First-principles data

Q: What does HSE06 give for an interstitial H atom in melt-quenched amorphous WO3 (mean over sites) (remark: this method missed its lab check; a learned potential made the glass; only 1 of 6 sites gave a value)?
A: The vertical (Franck–Condon) 0 → +1 transition level above the VBM is 2.09 eV and the vertical defect level below E_c, charge state 0 to +1 is 1.68 eV.

Task: estimate the HSE06 result for interstitial C in amorphous Si3N4 (mean over sites) (remark: this method missed its lab check in oxides; a learned potential made the glass; only 1 of 6 sites gave a value).
Answer: vertical (Franck–Condon) +3 → +2 transition level above the VBM 0.92 eV and vertical defect level below E_c, charge state +3 to +2 3.51 eV